Calculated properties

Calculations on Zn_Ga-H_i in GaAs (charge 0) with r2SCAN yield a Bader charge of one As atom 2.5 Å from the defect center of -0.23 e, a Bader charge of one As atom 2.6 Å from the defect center of -0.69 e, a 2-atom average of the As net atomic charge (Bader) at 2.7 Å from the defect center of -0.69 e, a 3-atom average of the Ga net atomic charge (Bader) at 3.8 Å from the defect center of 0.66 e, a 4-atom average of the Ga net atomic charge (Bader) at 4.0 Å from the defect center of 0.67 e and a Bader charge of one Ga atom 4.3 Å from the defect center of 0.66 e.